Simulation summary

Task: estimate the HSE06+D3 result for B1 I3 (P63/m).
Answer: net magnetic moment 0.00 μB/atom

Q: What does r2SCAN meta-GGA give for Ca1 Ni4 P2 (P42/mnm)?
A: The density is 6.28 g/cm³, the energy above competing phases is 17 meV/atom, the cohesive energy is 4.64 eV/atom and the states at Fermi level is 0.62 per eV per atom.